r2SCAN ΔSCF on r2SCAN+rVV10 geometries gives a surface Cu atom (bonded to 9 Cu, and to O of the adsorbate; level with the adsorbate-free surface's top heavy atom; one of 3 alike) beside intact adsorbed OCH3 on clean (111) surface of copper (adsorbed at a surface density of 1.14 × 10¹⁴ per cm²) a Cu 2p3/2 BE (vs. E_F, one-point calibration to experiment) of 932.39 eV, a ΔE_B(Cu 2p3/2) relative to the substrate line of -0.42 eV, an initial-state contribution to the Cu 2p3/2 core-level shift relative to the substrate peak of -0.39 eV and a final-state relaxation term in BE(Cu 2p3/2) − BE(substrate Cu 2p3/2) of -0.03 eV.